An O atom (bonded to 4 In; 3.32 Å from the defect) at interstitial H (charge +1; as a hydroxyl; nearest metals Ga at 2.5 Å, Ga at 2.7 Å, In at 2.7 Å, In at 2.7 Å and Ga at 2.8 Å) in amorphous In-Ga oxide (In:Ga = 1:1) was studied in DFT (r2SCAN) (remark: not checked against measurements; a learned potential made the glass; without the cell's charged background, about 0.2 eV higher per unit of positive charge; with the core hole its sign may differ), where its O 1s binding energy shift in the initial-state approximation, relative to the O mean in the pristine film equals 0.08 eV and its O 1s binding energy shift without final-state effects, relative to the same atom in the absence of the defect equals 0.29 eV.
Within r2SCAN-D4//ωB97X-D3(BJ), cleavage of the AlH–O bond in gas-phase Al(O)H (remark: not checked against measurements) is found to have a dissociation energy at 0 K of 5.42 eV.
Within PBEsol + transition-state theory with r2SCAN vibrations, Zr$_{2}$Si (space group I4/mcm, #140) (Zr-rich by 0.2 at.%) (remark: the same calculation in r2SCAN missed its lab check on diffusion in compounds; a lower path may exist) is found to have an activation energy for net-transport (non-tracer) diffusion of Zr along the c axis at 300 °C of 2.09 eV, a log10 of the mass-transport (non-tracer) diffusion coefficient of Zr along the c axis in cm²/s at 100 °C of -34.0, a log10 of the mass-transport (non-tracer) diffusion coefficient of Zr along the c axis in cm²/s at 300 °C of -24.0 and a log10 of the mass-transport (non-tracer) diffusion coefficient of Zr along the c axis in cm²/s at 400 °C of -21.3.
Within RPBE//rev-vdW-DF2, the reaction Co(CH3N(CH2)CH2CH2N(CH3)CH3)* → Co* + CH3N(CH2)CH2CH2N(CH3)CH3* on Co/Si-terminated CoSi(100) (remark: DFT didn't follow the whole path) is found to have an E$_{TS}$ − E$_{IS}$, with the adsorbed reactant as initial state of 2.08 eV.
Within PBEsol ΔSCF on r2SCAN+rVV10 geometries, a surface N atom (bonded to 2 H and Si, and to C of the adsorbate; donating an H bond to N; 0.1 Å above the adsorbate-free surface's top heavy atom) beside intact adsorbed CH2 on β-Si$_{3}$N$_{4}$ (0001) with surface densities of 6.0 nm⁻² for NH$_{2}$ and 6.0 nm⁻² for NH (θ = 0.67 nm⁻²) (remark: its lab check passed, but had no case like this; at best metastable, as a reacted form is lower) is found to have a BE(N 1s) relative to E$_{vac}$ of the surface prior to adsorption (single-line experimental calibration) of 404.06 eV and a ΔE$_{B}$(N 1s) relative to the substrate line of 3.51 eV.
Within LAK on r2SCAN geometries, an O atom (bonded to 2 In and 1 Zn at 1.88 to 2.07 Å) in amorphous In-Ga-Zn-O (In:Ga:Zn = 3:1:2) (melt-quench model no. 4, without defects) (remark: such values missed their lab check; a learned potential made the glass) is found to have a ¹⁷O quadrupolar coupling constant C_Q of 4.56 MHz.
Within DFT (r2SCAN), amorphous indium gallium zinc oxide (In:Ga:Zn = 10:1:1 in atomic ratio) with interstitial hydrogen (charge: -1, H–In bonds: 1.78 Å and 1.98 Å, nearest O to H: 2.61 Å) (remark: a learned potential made the glass; this method's wavenumbers just missed their lab check) is found to have a top harmonic frequency among the H vibrations of 1693 cm⁻¹ and a QTAIM charge of H of -0.43 e.
the reaction Rh(C2H4)2(Cp)* → Rh(C2H4)2* + (Cp)* on Rh(111) precovered with 12.7 H per nm² (A = 1.57 nm²) was studied in rev-vdW-DF2 (remark: this method missed its lab check on clean surfaces' barriers; DFT didn't follow the whole path; the saddle is mainly another motion than the bond's breaking), where its E$_{TS}$ − E$_{IS}$, with the adsorbed reactant as initial state equals 0.48 eV.
Within r2SCAN on r2SCAN+rVV10 geometries, an O atom (bonded to Mo; one of 2 alike) of gaseous dichlorodioxomolybdenum (MoO2Cl2) (molecule in vacuo) is found to have an atoms-in-molecules (AIM) charge on O in the ground state of -0.75 e and a Bader charge of O with the core hole (hole charge included) of -0.47 e.
the reaction 2 Ru(EtCp)2(g) + 3 SiH2Cl2(g) → Ru2Si3(s) + 4 cyclo[C(CHCH3)CHCHCHCH](g) + 2 H2(g) + 6 HCl(g) was studied in rev-vdW-DF2 (remark: this method missed its lab check, putting depositions too far uphill), where its ΔE$_{el}$ for the reaction equals 6.04 eV, its Gibbs free energy change at 200 °C for gaseous reactants and products each at 1 bar equals 0.45 eV, its Gibbs free energy change at 300 °C for gaseous reactants and products each at 1 bar equals -0.57 eV and its Gibbs free energy change at 400 °C for gaseous reactants and products each at 1 bar equals -1.59 eV.
Within transition-state theory on rev-vdW-DF2//r2SCAN+rVV10, the reaction Si-H* + Ru(EtCp)(dmpd) → Si-Ru(EtCp)* + Hdmpd (Ru(EtCp)(dmpd) = (2,4-dimethylpentadienyl)(ethylcyclopentadienyl)ruthenium) on Si(100)-(2×1), with one H on each dimer atom (1.18 nm² cell, gas at 10 Pa) (remark: this method missed its lab check on sticking probabilities; crowded by its periodic images) is found to have a log10 of the net rate per site in s⁻¹ at 150 °C, ignoring competing reactions of -11.8, a log10 of the net rate per site in s⁻¹ at 250 °C, ignoring competing reactions of -9.6, a log10 of the net rate per site in s⁻¹ at 350 °C, ignoring competing reactions of -8.2 and a log10 of the net rate per site in s⁻¹ at 450 °C, ignoring competing reactions of -7.1.
Within r2SCAN+rVV10, (2,4-dimethylpentadienyl)(ethylcyclopentadienyl)ruthenium adsorbed on a full inhibitor layer of butylphosphonic acid (bound by BuPO3H2 + OH* → PC4H10O3* + H2O; 0.7 per nm²) on methylated amorphous SiO$_{2}$ with 2.8 Si-CH$_{3}$/nm² and 1.4 OH/nm² (model of SiOCH) (supercell area of 1.45 nm²) (remark: one patch of a glass that a learned potential made; the slab may have a lower form) is found to have a shortest C–H distance between the molecule and an inhibitor (C in the molecule, H in the inhibitor) of 2.15 angstrom, a h(Ru) of the precursor above the uppermost heavy atom of the unperturbed layer of 1.0 angstrom and a sum of the Bader net atomic charges over the adsorbed molecule of 0.03 e.
Within DFT (PBEsol), AlN (space group P63mc) (wurtzite structure, under a constant hydrostatic tension of 2 GPa, in tension along [0001], other stresses relaxed, stress and strain counted from the hydrostatic state) is found to have a true tensile stress at 15% strain of 38.4 GPa, a true tensile stress at 15.8% strain of 38.6 GPa, a true tensile stress at 17.5% strain of 37.9 GPa and a true tensile stress at 20% strain of 33.1 GPa.
Within hybrid DFT (HSE06), isolated silver adatom on an unsupported 2H-MoS$_{2}$ monolayer (remark: not checked against measurements) is found to have a zero-charge defect formation energy, bulk fcc silver reservoir of 2.02 eV.
An O atom (bonded to 4 In at 2.14 to 2.36 Å) in amorphous In2O3 (defect-free, quenched sample 1) was studied in DFT (r2SCAN) (remark: such values missed their lab check; a learned potential made the glass), where its ¹⁷O quadrupolar coupling constant C_Q equals -2.51 MHz and its quadrupolar asymmetry parameter η$_{Q}$ equals 0.55.
Within HSE06 on r2SCAN geometries, a Ga atom (bonded to 4 O; 3.94 Å from the defect) at an O vacancy holding one H (charge -1; as H on metal; the missing O was bonded to 2 In, 1 Ga and 1 Zn; nearest metals In at 2.0 Å, In at 2.2 Å, Ga at 2.2 Å, Zn at 2.3 Å and Ga at 3.5 Å) in amorphous In-Ga-Zn-O (In:Ga:Zn = 1:3:2) (remark: such values missed their lab check; a learned potential made the glass; metals trap two of the electrons, and in HSE06 such forms are almost never as stable as charge +1) is found to have a ⁷¹Ga quadrupolar coupling constant C_Q of 11.3 MHz.